Compound; Symmetry; Theory; Bulk modulus [GPa]
La2Sc2O; P4/mmm; r²SCAN; 61
orthorhombic CaVO3; Pnma; r2SCAN+U; 185
Pt8Be; I4/mmm; r²SCAN; 263
Tl3(SeO4)2; R-3m; r2SCAN+rVV10; 46